Computed values

At the r2SCAN meta-GGA level, the (010) orthorhombic EuAuIn4 surface (Cmcm, #63) (top layer half a plane of In, then In) shows an E_surf of 0.80 J/m².

According to r2SCAN meta-GGA, the (10-10) hexagonal Li4Ba surface (P63/mmc, #194) (top layer 2 Ba, then 4 Li) has an E_surf of 0.46 J/m².

According to r²SCAN+rVV10, the (011) surface of C6H3B3F9K3 (P-1) (ending in F over F, half a plane of K, BF, H and F) has an E_surf of 0.33 J/m².

According to r²SCAN+rVV10, the (010) surface of C10H18N2O7 (Pc) (ending in half a plane of H over HO (out of CHO), H (out of CH), CH, CH (out of CH2), C (out of CH3), H, O, C (out of CON), ON (out of CON), 3 H (out of CH3), H (out of CH2), C (out of CH), C (out of CHO), H, half a plane of H and H) has an E_surf of 0.34 J/m².

At the r²SCAN+rVV10 level, the (010) monoclinic CuGaTeSe surface (Cc, #9) (top layer GaTeSe, then Cu) shows an E_surf of 0.52 J/m².

According to r2SCAN meta-GGA, the (100) cubic Th6Mg23 surface (Fm-3m, #225) (top layer half a plane of Mg, then Th) has an E_surf of 0.95 J/m².

At the r²SCAN+rVV10 level, the (110) surface of Y4Sb3 (I-43d) (ending in half a plane of Y over Sb) shows an E_surf of 1.21 J/m².

According to r2SCAN meta-GGA, the (0001) hexagonal YAg2Zn3 surface (P6/mmm, #191) (top layer half a plane of Zn, then YAg2) has an E_surf of 1.28 J/m².

At the r2SCAN meta-GGA level, the (10-11) surface of Hf2CN (R-3m) (ending in half a plane of N over Hf) shows an E_surf of 2.68 J/m².

According to r2SCAN meta-GGA, the (010) surface of Li5TaO5 (C2/m) (ending in Li5TaO5 over Li5TaO5) has an E_surf of 0.77 J/m².

At the r²SCAN+U level, a (001)-oriented surface of orthorhombic NiFeO(PO4) (Pnma, #62) (top layer 2 O, then Fe) shows an E_surf of 0.80 J/m².

At the r²SCAN+rVV10 level, the (001) triclinic NaAu(CN3S2)2·3H2O surface (P-1, #2) (top layer H, then O) shows an E_surf of 0.26 J/m².